Zn2GaAl [C2/m], at 8 GPa; HSE06 (remark: without LO-TO splitting); highest optical phonon frequency at Γ: 291 1/cm
CsCl-type ruthenium monosilicide, uniaxially strained by -3.6% along [111], zero transverse strain; r2SCAN (remark: without LO-TO splitting); highest optical phonon frequency at Γ: 330 1/cm
tetragonal VWTaO6 [P42nm]; PET-OMat-S (machine-learned potential) (remark: not the ground state; without LO-TO splitting); highest optical phonon frequency at Γ: 955 1/cm
orthorhombic ordered Hf0.5Zr0.25Ti0.25O2 [Cmm2], -1.2% isotropic strain within the (001) plane; PBEsol (remark: without LO-TO splitting); highest optical phonon frequency at Γ: 809 1/cm
trigonal BaCo2F6 [P-31m], +0.8% [11-20] uniaxial strain; r2SCAN (remark: without LO-TO splitting); highest optical phonon frequency at Γ: 449 1/cm
rhombohedral FrFeF6 [R-3m], lattice fixed to that of FrRuF6; HSE06 (remark: without LO-TO splitting); highest optical phonon frequency at Γ: 683 1/cm
monoclinic ordered Hg0.5Cd0.5Se0.75Te0.25 [Pm], +0.75% isotropic strain within the (100) plane; Stillinger-Weber (force field) (remark: without LO-TO splitting); highest optical phonon frequency at Γ: 237 1/cm
orthorhombic Ti2RuSi2 [Immm], +0.8% isotropic strain within the (001) plane; PET-OMat-S (machine-learned potential) (remark: without LO-TO splitting); highest optical phonon frequency at Γ: 473 1/cm
tetragonal ordered GaMo0.5W0.5O4F [P-4m2], +1.6% [100] uniaxial strain; PET-OMat-S+D3(BJ) (machine-learned potential) (remark: without LO-TO splitting); highest optical phonon frequency at Γ: 954 1/cm
Zr2CN4 [P-3m1]; PBEsol (remark: without LO-TO splitting); highest optical phonon frequency at Γ: 2081 1/cm
monoclinic Ca3La3AlGa2Si3 [C2]; r2SCAN (remark: without LO-TO splitting); highest optical phonon frequency at Γ: 334 1/cm
cubic barium aluminum tantalate [Fm-3m]; LDA (remark: without LO-TO splitting); highest optical phonon frequency at Γ: 793 1/cm